Computed values

According to DFT (r2SCAN), orthorhombic SrPdIn [Pnma] has a mass density of 6.86 g/cm3, a decomposition energy ΔE_d (compound minus competing phases) of -16 meV/atom, a cohesive energy of 3.49 eV/atom and a DOS at the Fermi level of 0.49 per eV per atom.
According to DFT (r2SCAN), rhombohedral LuHfHO3 [R3m] has a mass density of 10.06 g/cm3 and a decomposition energy ΔE_d (compound minus competing phases) of 66 meV/atom.